Within RPBE ΔSCF on r2SCAN+rVV10 geometries, a surface Ni atom (bonded to 4 Si, and to Cl of the adsorbate; 0.1 Å above the adsorbate-free surface's top heavy atom) beside intact adsorbed WCl5 on bare (010) surface of NiSi (space group Pnma, b < a and b < c) (coverage 0.89 × 10¹⁴ cm⁻²) (remark: its lab check passed, but had no case like this; the thin slab distorts; the surface is metastable, as it has a lower form; its calibration, in a metal, may not carry over; at best metastable, as a reacted form is lower) is found to have a core-level Ni 2p3/2 binding energy (from the Fermi level, calibrated to one measured line) of 852.81 eV.
Within r2SCAN ΔSCF on r2SCAN+rVV10 geometries, a surface Ni atom (bonded to 9 Ni, and to O of the adsorbate; level with the adsorbate-free surface's top heavy atom; one of 3 alike) beside reacted MoO2Cl2 (split into ClMoO2 (on Ni) and Cl (on Ni)) on bare (111)-oriented nickel surface (coverage 1.20 × 10¹⁴ cm⁻²) (remark: its lab check passed, but had no case like this; its calibration, in a metal, may not carry over; other products may be lower; about the mean of a spin-split line) is found to have a core-level Ni 2p3/2 binding energy (from the Fermi level, calibrated to one measured line) of 851.98 eV.